Within r²SCAN-L, IrPd$_3$Al$_4$ (space group #123) is found to have a density of states N(E) averaged over approximately E$_F$ ± 0.2 eV of 0.278 states/eV per atom.
V$_5$Mo (space group #164) was studied in r²SCAN, where its density of states N(E) averaged over approximately E$_F$ ± 0.2 eV equals 1.391 states/eV per atom.
Within v2-sregTM, TiIrGe (space group #187) (under uniaxial strain of +1.5% in the [0001] direction, other dimensions fixed) is found to have a density of states N(E) averaged over approximately E$_F$ ± 0.2 eV of 0.732 states/eV per atom and a Fermi-surface average of v$_F$ of 3.840 10⁵ m/s.
ordered Sn$_{0.5}$Ge$_{0.5}$P (space group #122) was studied in r²SCAN, where its density of states N(E) averaged over approximately E$_F$ ± 0.2 eV equals 0.217 states/eV per atom.
Within SOGGA, SrMgZn$_2$Ge$_2$ (space group #164) (-0.8% (0001) biaxial strain) is found to have a density of states N(E) averaged over approximately E$_F$ ± 0.2 eV of 0.211 states/eV per atom, an energy relative to the unstrained structure of 0.920 meV/atom and an average in-plane stress (σ$_{xx}$ + σ$_{yy}$)/2 (tensile > 0) of -1.109 GPa.
Within HSE, Hf3ZrC4 (space group P4/mmm) is found to have a density of states N(E) averaged over approximately E$_F$ ± 0.2 eV of 0.081 states/eV per atom.
MgYPdAu (space group #216) was studied in OFR2, where its density of states N(E) averaged over approximately E$_F$ ± 0.2 eV equals 0.567 states/eV per atom and its Fermi-surface average of v$_F$ equals 6.838 10⁵ m/s.
Within mBEEF, LaFe$_2$Al (space group #166) is found to have a density of states N(E) averaged over approximately E$_F$ ± 0.2 eV of 0.681 states/eV per atom, a Fermi-surface average of v$_F$ of 3.335 10⁵ m/s, a spin polarization around the Fermi energy of -36.30 % and a maximum atom-resolved spin moment of 2.251 Bohr magnetons.
A15 V$_3$Ir (sheared by +1.5% between the [001] and [110] axes) was studied in GGA-PBEsol, where its density of states N(E) averaged over approximately E$_F$ ± 0.2 eV equals 0.661 states/eV per atom, its energy relative to the unstrained structure equals 1.019 meV/atom and its shearing stress equals 1.646 GPa.
Within HSE03+SOC, Pt$_4$ZnGe$_2$ (space group #123) is found to have a density of states N(E) averaged over approximately E$_F$ ± 0.2 eV of 0.276 states/eV per atom.
BaRhAu2 (space group R-3m) was studied in HSE, where its density of states N(E) averaged over approximately E$_F$ ± 0.2 eV equals 0.445 states/eV per atom and its Fermi-surface average of v$_F$ equals 6.536 10⁵ m/s.
La4CuIn3 (space group Pmm2) (-1% uniaxial strain along [010]) was studied in r²SCAN+D3(BJ), where its density of states N(E) averaged over approximately E$_F$ ± 0.2 eV equals 0.840 states/eV per atom, its energy relative to the unstrained structure equals 0.349 meV/atom and its tension-positive uniaxial stress equals -0.370 GPa.